DFT results

[r2SCAN] Nb6Al2InC3 (Cm): V/N = 15 Å3/atom
[EAM (force field)] WPd3 (I4/mmm), +1% uniaxial strain along [110]: V/N = 16 Å3/atom
[HSE06] trigonal ordered SnSi1.5Ge0.5C2 (P3m1, #156), uniaxially strained by +0.5% along [11-20]: V/N = 14 Å3/atom
[Stillinger-Weber (force field)] monoclinic Zn7Se2S4Te (Cm, #8): V/N = 22 Å3/atom
[LDA] rhombohedral K2InTlI6 (R3, #146): V/N = 41 Å3/atom
[r2SCAN] Ca3MgO4 (Cmmm), +0.8% uniaxial strain along [001]: V/N = 13 Å3/atom
[r2SCAN] cubic V3Mo (Fm-3m, #225): V/N = 14 Å3/atom
[CHGNet 0.3.0 (machine-learned potential)] FeTaF6 (Fm-3m): V/N = 17 Å3/atom
[rVV10] rhombohedral BaBi2S4 (R-3m, #166): V/N = 28 Å3/atom
[LDA] Mg2Zn3O5 (I-4m2), at 6 GPa: V/N = 11 Å3/atom
[r2SCAN] orthorhombic ZrMo3CN (Imm2, #44): V/N = 13 Å3/atom
[PBEsol] monoclinic strontium orthogermanate (P2_1/m, #11), at a pressure of 2 GPa: V/N = 15 Å3/atom
[MACE-MPA-0+D3(BJ) (machine-learned potential)] monoclinic Hg3As2I2 (C2/m, #12): V/N = 31 Å3/atom
[PBEsol] MgTiIrAl (F-43m): V/N = 15 Å3/atom
[r2SCAN+rVV10+SOC] rhombohedral Ba2AgCu (R3m, #160), ε_biax = -3% in the (11-20) plane: V/N = 36 Å3/atom
[r2SCAN] orthorhombic SnCGeSi5 (Pmm2, #25): V/N = 19 Å3/atom